rhombohedral Ta2Ru4ZnSn (space group R-3m, #166), (01-18) facet | DFT (r2SCAN) | electron work function 4.50 eV
LiMg2GeP3 (space group Cc) | DFT (r2SCAN) | ΔHf -0.55 eV/atom
tetragonal Sc2Ta2C3N (space group I4/mmm, #139) | DFT (r2SCAN) | middle principal plasma frequency normalised by the highest 1 | solar absorption efficiency of a flat surface 55 % | visible light transmission (VLT) at 10 nm film thickness 39 % | −Re(ε)/Im(ε) at a wavelength of 633 nm 0.00 | reflectance R at λ = 633 nm 34 % | difference in %R between polarizations (λ = 633 nm) 5 points
BPH4 (space group Pmn21) | r2SCAN+rVV10 | ρ 1.23 g cm⁻³ | energy relative to competing phases 16 meV/atom | cohesive energy per atom 3.36 eV/atom
monoclinic InTi2O5 (space group P2/m, #10) | revTPSS | ΔHf -2.56 eV/atom
Ru3OsSi4 (space group R-3m) | DFT (r2SCAN) | ΔHf -0.57 eV/atom
full-Heusler Ru2TiAl, (111) facet | DFT (r2SCAN) | surface energy per unit area 2.88 J/m2
monoclinic Ba13GeO14 (space group P21/m, #11), gap: HSE06, wavelength: 589, thickness: 500 | an independent-particle absorption spectrum (r2SCAN, shifted to HSE06's gap) | theoretical offset of the absorption edge above Eg 0.39 eV | RI at 589 nm 2.05 | birefringence at 589 nm 0.169